Computed values

Task: estimate the rev-vdW-DF2//r2SCAN+rVV10 result for the ligand transfer O* + SOCl2 → O-SOCl* + Cl*, which hands Cl to a top Si atom (originally bonded to 4 O) on amorphous SiO2 with 1.4 free OH per nm² (1.45 nm² surface cell) (remark: not checked against measurements; one patch of a glass that a learned potential made; the site is in a strained three-membered ring; the surface is metastable, as it has a lower form).
Answer: energy of adsorption before the reaction step (negative if bound) -0.65 eV and reaction energy from the separated reactants to the product -1.02 eV

Q: What does HSE06-D3(BJ)//r2SCAN+rVV10 with a CCSD(T) cluster correction give for the reaction H2O(g) → OH* + H* (dissociative adsorption) at the two atoms of one dimer (bare Si and bare Si) on otherwise H-covered Si(001)-2×1 (2.36 nm² cell) (remark: not checked against measurements)?
A: The energy of adsorption before reaction, with negative values for bound states is -0.67 eV and the reaction energy relative to the separated reactants is -2.71 eV.